Calculated properties

dissociation of adsorbed SiO into adsorbed O and Si on Ir(111); harmonic transition-state theory on optB88-vdW//rev-vdW-DF2 (remark: the same calculation in rev-vdW-DF2 missed its lab check on barriers); log10 of the forward rate constant in s⁻¹ at 200 °C: -1.6; log10 of the forward rate constant in s⁻¹ at 300 °C: 0.9; log10 of the forward rate constant in s⁻¹ at 400 °C: 2.6; base-10 logarithm of the per-site reverse rate constant in s⁻¹ at 300 °C and unit coverages: 6.4; log10 of the reactive sticking coefficient at 300 °C: 0.0
amorphous InGaZnO4 of low density (4.75 g/cm³), Ga atom (neighbours O at 1.85, 1.87 and 1.89 Å; H at 1.63 Å; nearest metal Ga at 2.81 Å; 1.63 Å from the defect) at an O vacancy holding one H (charge +1; as H on metal; the missing O was bonded to 1 Ga and 2 Zn; nearest metals Ga at 1.8 Å, Zn at 2.1 Å, Zn at 2.8 Å, In at 3.1 Å and Ga at 3.7 Å); r2SCAN ΔSCF (remark: not checked against measurements; a learned potential made the glass; without the cell's charged background, about 0.2 eV higher per unit of positive charge); ΔE$_B$(Ga 2p) with respect to the pristine-film Ga average: 0.93 eV
clean Ru(0001), band of the C-H stretch of CH3 bonded to Ru and Si (the highest in wavenumber of 3 such; 2 modes per cell) at the reacting site before the step Cl* + SiMe3* → SiMe3Cl (earlier: SiMe3Cl dissociates at its bond to Cl), 1.0 nm² cell; rev-vdW-DF2; mean bond distance of the stretching bonds: 1.103 Å
pseudomorphic Rh on W(100), 3 monolayers; r2SCAN+rVV10 (remark: the slab's magnetism may be an artefact); WF: 4.25 eV; shortest adlayer–W(substrate) interatomic distance, first adlayer: 2.57 Å; Bader charge q per atom, first atomic layer: -0.52 e; magnitude of the Hirshfeld spin moment per top-layer atom: 0.00 μB; top-layer ε$_d$ relative to E$_F$: -1.72 eV
SiH$_3$I on Si-terminated C54-TiSi$_2$(111); r2SCAN+rVV10//rev-vdW-DF2 (remark: the same calculation in rev-vdW-DF2 missed its lab check on binding energies; a pose with a barely broken bond is lower; some starts fell apart, so it may be short-lived); adsorption Gibbs free energy ΔG$_{ads}$(T, p) at T = 200 °C and p = 10 Pa, harmonic approximation: 0.78 eV; adsorption Gibbs free energy ΔG$_{ads}$(T, p) at T = 300 °C and p = 10 Pa, harmonic approximation: 1.00 eV; adsorption Gibbs free energy ΔG$_{ads}$(T, p) at T = 400 °C and p = 10 Pa, harmonic approximation: 1.22 eV
amorphous Al2O3 with 7.2 OH per nm², MoO2Cl2 adsorbed on a full inhibitor layer of 1,2-ethanedithiol (bound by ethanedithiol + OH* → C2H5S2* + H2O; 2.7 per nm²), less one molecule per cell,, 1.11 nm² cell, gas at 10 Pa; transition-state theory on rev-vdW-DF2//r2SCAN+rVV10 (remark: not checked against measurements; one patch of a glass that a learned potential made; the slab has a lower form; with estimated vibrations); lg θ$_{eq}$ for molecular adsorption at 400 °C, with no reactions considered: -4.8
silicon (Si), $\mathrm{Sc_{i}}$, net spin 2 μB at charge +1 and 3 μB at charge 0; r²SCAN (remark: the spin is unsure; such energies were too low in their lab check); classical (Franck-Condon) emission energy for radiative electron capture at charge +1: 0.14 eV; Franck-Condon photoionization energy for electron release from charge 0: 0.23 eV; photon energy of vertical emission on hole capture at charge 0, if radiative: 0.55 eV; vertical photoionisation energy for hole release from charge state +1: 0.64 eV
SrIn$_4$ (#12), r2SCAN structure, axes b < c < a; HSE06; average Fermi velocity: 8.51 ×10⁵ m/s
Ti (P63/mmc), slip by 1/3[-12-10] on (10-10), under 2% tensile biaxial strain in the plane; RPBE on r2SCAN geometries (remark: not checked against measurements); unstable stacking-fault energy, relaxed only along the normal: 392 mJ/m²
Al(CH$_3$CH(CH$_2$)CH$_3$)3(ads) on Al$_3$Ti(110) (Al termination); rev-vdW-DF2 (remark: this method missed its lab check on binding energies); adsorption Gibbs free energy ΔG$_{ads}$(T, p) at T = 200 °C and p = 10 Pa, harmonic approximation: 0.40 eV; adsorption Gibbs free energy ΔG$_{ads}$(T, p) at T = 300 °C and p = 10 Pa, harmonic approximation: 0.70 eV; adsorption Gibbs free energy ΔG$_{ads}$(T, p) at T = 400 °C and p = 10 Pa, harmonic approximation: 1.01 eV
CH$_3$-terminated amorphous SiO$_2$ (4.1 Si-CH$_3$ nm⁻²), surface Si atom (bonded to 4 O; 2.1 Å below the surface's top heavy atom; one of 2 alike); r2SCAN ΔSCF on r2SCAN+rVV10 geometries (remark: its lab check passed, but had no case like this; one small patch, and a learned potential made the glass); Si 2p3/2 BE (vs. E$_{vac}$, one-point calibration to experiment): 108.08 eV; silicon 2p3/2 core-electron binding energy shift (ΔCEBE) from the same level in the substrate: -0.01 eV; Si 2p3/2 CLS in the initial-state approximation, relative to the substrate peak: -0.17 eV; Si 2p3/2 XPS shift due to final-state effects, measured from the substrate's own peak: 0.16 eV
a-In–Ga–Zn–O with cation ratio In:Ga:Zn = 2:3:1, Ga atom (neighbours O at 1.82, 1.84 and 1.87 Å; nearest metal Zn at 3.10 Å; 1.91 Å from the defect) with the most spin in its sphere at an O vacancy (charge +1; the missing O was bonded to 2 In and 2 Ga; nearest metals Ga at 1.9 Å, In at 2.3 Å, Ga at 2.5 Å, In at 2.8 Å and In at 3.6 Å); HSE06 on r2SCAN geometries (remark: a learned potential made the glass; it may ionize in a larger cell; this form is never the stable one in HSE06); integrated s spin density within the atom's PAW sphere: 0.093 electrons; p-orbital spin population in the atom's PAW sphere: 0.102 electrons; d contribution to the atomic spin moment inside the PAW sphere: 0.007 electrons
saddle point for the gas-phase MoOF$_4$ + N$_2$H$_4$ → MoO(NH$_2$NH)F$_3$ + HF protonolysis reaction, singlet path; ωB97X-D3(BJ); abs(ν$_{imag}$): 806 cm-1; Hirshfeld charge of the first reactant fragment: -0.39 e
monoclinic hafnium oxide (#14), $\mathrm{P_{O}}$, on the O site with 3 Hf neighbours at a mean 2.08 Å, net spin 0 μB at charge +3 and 1 μB at charge +2, in a metastable form at charge +3; HSE06 (remark: it has rearranged away from the named sites; one charge is never the lowest (negative U); such energies were too low in their lab check); classical (Franck-Condon) emission energy for radiative electron capture at charge +3: 1.19 eV; Franck-Condon photoionization energy for electron release from charge +2: 4.76 eV
monoclinic P21/c HfO$_2$ with 6.25% cation-site Nd doping and 1.56% of O sites vacant for charge compensation, stress-free, one quasi-random Hf30Nd2O63 cell; LDA; orientationally averaged static dielectric constant, clamped cell: 17.8; lowest principal static dielectric constant at constant strain: 14.7; intermediate principal static dielectric constant at constant strain: 18.5; largest principal static ε$_r$ at constant strain: 20.1
one excess Zn atom in amorphous Si-rich silicon nitride (SiN) hydrogenated to 13 at.% H, mean over cells' lowest sites; PBEsol on r2SCAN geometries (remark: not checked against measurements; the glass is a bond-switching model); (2+/0) level relative to the valence band maximum: 0.36 eV
single gas-phase pair of neutral Li and Cd atoms, lowest electronic state found, relative to the separate atoms; scalar-relativistic MP2 (remark: not checked against measurements); interatomic potential at 0.1 Å: 9664.7 eV; interatomic potential at 0.125 Å: 6658.6 eV; interatomic potential at 0.15 Å: 4836.9 eV; interatomic potential at 0.2 Å: 2866.2 eV; interatomic potential at 0.25 Å: 1854.7 eV; interatomic potential at 0.3 Å: 1239.7 eV
a-MoO$_3$ surface (4.1 OH nm⁻²) representing the native oxide of molybdenum, (ethylcyclopentadienyl)(pyrrolyl)ruthenium adsorbed, 1.46 nm² cell; r2SCAN+rVV10 (remark: one patch of a glass that a learned potential made); d$_{min}$(N_molecule–H_surface): 1.62 Å; Q$_{Bader}$(adsorbate): 0.17 e
P substituting for Al at the Σ9 (221)[1-10] symmetric tilt grain boundary in CsCl-type NiAl, substituting for Al 2.3 Å from the boundary plane, one solute atom per 0.74 nm²; r²SCAN (remark: not checked against measurements); ΔE$_{seg}$ from a substitutional site in bulk NiAl (negative = attractive): -0.86 eV
clean Mo(110), reaction [C2H5O]* + Mo(CO)6 → [C2H5O]Mo(CO)5* + CO at a full inhibitor layer of ethanol (bound by EtOH → C2H5O* + ½ H2; 5.9 per nm²), less one molecule per cell,, 1.54 nm² cell, gas at 10 Pa; transition-state theory on rev-vdW-DF2//r2SCAN+rVV10 (remark: not checked against measurements; a structure isn't fully relaxed; an upper limit; from a constrained structure, not a true saddle; other bonds change too; the reference layer relaxed to a lower form; the true top may be higher; with estimated vibrations); activation energy of the reaction from the adsorbed state, from the local Arrhenius slope at 250 °C: 4.14 eV; log10 of the first-order rate constant for reaction of the adsorbed species, in s⁻¹, at 250 °C: -26.8; decadic logarithm of the reaction probability per incident molecule at 250 °C: -17.8
gaseous GaCl(OH)2⁻, doublet, anion of: chlorodihydroxogallium; ωB97X-D3(BJ); E$_{ZPE}$: 0.732 eV; minimum harmonic frequency ω$_{min}$: 123 cm-1; maximum harmonic wavenumber ν̃_max: 3886 cm-1
wurtzite GaN co-doped with Sr (4.17% of cation sites) and Si (4.17% of cation sites), stress-free, one quasi-random Ga44Sr2Si2N48 cell, single domain; GGA-PBEsol (remark: the same calculation in r2SCAN+rVV10 missed its lab check); piezoelectric charge coefficient (d33): 2.9 pm/V; piezoelectric charge coefficient (d31): -1.5 pm/V; piezoelectric charge coefficient (d15): -3.8 pm/V; clamped-film piezoelectric coefficient d33,f along c: 2.09 pm/V
NH/c-TaN(100), clean surface, distorted, coverage 0.65 per nm², intact; r2SCAN+rVV10 (remark: this method missed its lab check; the thin slab distorts; the surface is metastable, as it has a lower form); adsorption energy (negative if bound): -5.20 eV
beta-Si3N4 (P63/m), vacancy of N next to a vacancy of Si, charge +1, spin 1, on the N site with 3 Si at a mean 1.73 Å, about C1 symmetry, nucleus: Si with 4 N at 1.69 to 1.74 Å, 1.69 Å from the atom with the most spin; HSE06 (remark: the isotropic part lacks core polarization); isotropic hyperfine interaction with the ²⁹Si nucleus: 12.3 MHz; silicon-29 dipolar hyperfine coupling constant (A∥ − A$_{iso}$)/2: -1.38 MHz
[VO(C$_6$H$_7$O$_7$)(OH)(H$_2$O)]+ in water, distorted octahedral, singlet, ligand bound by 1 alcohol O and 2 carboxyl O, protonated at carboxyl O ×3; ligand, in any protonation state: citrate; B3LYP-D4/C-PCM with no outer waters; O–H bond length for the most positively charged H: 0.973 Å; vibrational zero-point energy: 487.3 kJ/mol; number of atoms directly bonded to the vanadium atom: 6
Al(CH$_3$)$_2$Cl(a) → Al(CH$_3$)Cl(a) + CH$_3$(a) on the nickel (111) surface; RPBE//rev-vdW-DF2 (remark: a bond is so stretched that an adsorbate may be little more than its pieces; a pose with a barely broken bond is lower; it probably has a faster way to split); energy barrier for the surface reaction from the adsorbed initial state: 0.00 eV
a-In–Ga–Zn–O with cation ratio In:Ga:Zn = 5:1:3, O atom (bonded to 3 In; 3.36 Å from the defect) at interstitial H (charge +1; as a hydroxyl; nearest metals In at 2.5 Å, In at 2.7 Å, Zn at 2.8 Å, In at 2.9 Å and In at 3.0 Å); HSE06 on r2SCAN geometries (remark: such values missed their lab check; a learned potential made the glass); ¹⁷O quadrupolar coupling constant C_Q: 6.44 MHz
monoclinic P21/c Hf$_{0.5}$Zr$_{0.5}$O$_2$ with 3.12% cation-site Ca doping and 1.56% of O sites vacant for charge compensation, clamped to the polar phase's (111) plane at +2% biaxial strain, in its own lowest orientation, one quasi-random Zr16Hf15CaO63 cell; GGA-PBEsol (remark: not checked against measurements); energy referenced to the polar Pca21 film: -14.5 meV per formula unit
tetragonal (P42/nmc) Hf0.5Zr0.5O2 with Ba on 3.12% of the cation sites and compensating vacancies on 1.56% of the O sites, clamped to the polar phase's (001) plane at -1% biaxial strain, in its own lowest orientation, one quasi-random Zr16Hf15BaO63 cell; HSE06 on r2SCAN+rVV10 geometries (remark: not checked against measurements; the tetragonal cell is distorted, and is tetragonal only on average); computed E$_{gap}$ (counting any defect levels): 5.5 eV
subsurface interstitial H under the Pd(100) surface, 1.6 H atoms/nm², most stable site up to 2.15 Å deep; rev-vdW-DF2; smallest of the three hydrogen vibration frequencies in the rigid-lattice approximation: 746 cm-1; vibrational wavenumber of H in the frozen host (intermediate mode of three): 926 cm-1; highest of three vibrational eigenfrequencies with only the H atom free to move: 1126 cm-1
the aqueous reaction SiF3(OSiH3) + NH3 → SiF3(NH2) + SiH3(OH), undissociated molecules at 1 mol/L in pure water, no explicit solvent; PBE0-D3(BJ)/SMD//B3LYP-D4 (remark: checked against only a few measurements); ΔG$_{rxn}$ at 25 °C: 31.0 kJ/mol
exchange reaction IrCl(CO)$_3$(g) + BH$_3$(g) → IrH(CO)$_3$(g) + BH$_2$Cl(g); ωB97X-D3(BJ); R_Ir–Cl (reacting bond in reactant 1): 2.33 Å; MBO of the reacting Ir–Cl bond in reactant 1: 0.75; Hirshfeld charge of Ir in the first reactant: 0.00 e; reacting B-H bond distance in reactant 2: 1.20 Å; MBO of the reacting B–H bond in reactant 2: 0.98; Hirshfeld (stockholder) charge of boron in the second reactant: 0.18 e